Simulation summary

| Formula | Symmetry | Case | Method | Remark | Result |
|---|---|---|---|---|---|
| Ta8Zn | - | thin (110)-oriented layer, thickness ~14 Å, Nb replacing the outermost Ta atoms | PBEsol | - | vacuum work function 4.71 eV |
| Ba2CdH6 | I4/mmm | neutral cadmium-on-barium antisite defect, relative to the pure elements, supercell of 36 atoms | PBEsol+D3(BJ) | doubtful: it includes the strain energy of another functional's geometry | energy of formation 3.38 eV |
| LaRhNP | P4/nmm | - | PBEsol | - | density of states within about 0.2 eV of the Fermi energy 0.411 states/eV per atom |
| Mg3AuZn8 | R3m | - | LDA | - | density of states within about 0.4 eV of the Fermi energy 0.253 states/eV per atom |
| Zr4Al | I4/m | - | r²SCAN | - | cell volume per atom 21.7 Å3/atom |
| Cu3AsS4 | P-43m | Fe substituting for Cu, 1 in 12 | LDA+SOC | - | density of states within about 0.4 eV of the Fermi energy 0.388 states/eV per atom; total spin moment per cell 3.603 μ_B; largest single-site spin moment (m_max) 2.815 μ_B; maximum absolute site-resolved orbital moment m_orb 0.042 μ_B |
| Rb2Cu2Mn2TeS3 | C2 | - | PET-OMat-S (machine-learned potential) | not the ground state | v_t (polycrystal) 1.635 km/s; Θ_D (elastic) 187.7 K |
| In2GaPAs2 | Pm | S substituting for As (site 4 of 4), 1 in 8 | r2SCAN+rVV10 | doubtful | energy of substitution -0.21 eV |
| ZnAl | P4/nmm | (100) facet, 9.8 Å thin film | LDA | doubtful | density of states within about 0.2 eV of the Fermi energy 0.300 states/eV per atom |
| CrMn2C | Cmcm | neutral carbon vacancy, relative to the pure elements, supercell of 24 atoms | revTPSS | doubtful: it includes the strain energy of another functional's geometry | energy of formation 1.09 eV |
| ZrMn2B2 | I4/mmm | - | HSE06 | - | density of states within about 0.4 eV of the Fermi energy 0.365 states/eV per atom; spin polarisation near the Fermi level -11.49 %; largest single-site spin moment (m_max) 3.045 μ_B |
| Mg3Cd3S5Te | Cm | P substituting for S (site 3 of 5), 1 in 15 | HSE06 | doubtful | theoretical largest energy gap near the Fermi level 1.760 eV; total spin moment per cell 0.000 μ_B; largest single-site spin moment (m_max) 0.137 μ_B |